DFT results

formula	space group	case	functional	lowest optical phonon at the zone centre (negative if imaginary) [cm⁻¹]
Ti$_{2}$VSi$_{3}$	Amm2, no. 38	12 GPa	PET-OMat-S (machine-learned potential)	177.9